Computed values

formula; case; functional; remark; lowest Γ-point optical phonon wavenumber [cm-1]
solid Ga2(C7H10F6NO2)2(Me)4 (C7H10F6NO2 has SMILES COCCNCC([O-])(C(F)(F)F)C(F)(F)F); molecular crystal, space group P21/c, 2 formula units per primitive cell, hypothetical packing copied from the In analogue; rev-vdW-DF2; the molecule's bonds changed as the crystal relaxed, so its structure may be wrong; 20